First-principles data

Formula  Symmetry  Theory  Result
Pd2ScO4  I41/a, tetragonal  r²SCAN  mean Bader charge on palladium atoms 1.02 e; mean Bader charge on scandium atoms 2.15 e; mean Bader charge on oxygen atoms -1.05 e
Ta2PtAl  P4mm, tetragonal  r²SCAN  intraband plasma frequency 4.01 eV; vF,rms 4.91 ×10⁵ m/s; interconnect figure of merit ρλ 16.0 ×10⁻¹⁶ Ω m²; ωp,min 3.93 eV; largest principal plasma frequency 4.05 eV; ρλ product along the best axis 14.9 ×10⁻¹⁶ Ω m²